DFT results

With HSE06, we obtain for an oxygen dopant on a nitrogen site (next to 3 Hf and 3 Zr) in Hf2 N5 V1 Zr2 in R-3m (1 in 20) a net spin moment of the cell of 9.885 μB and a largest spin moment on one atom of 2.129 μB.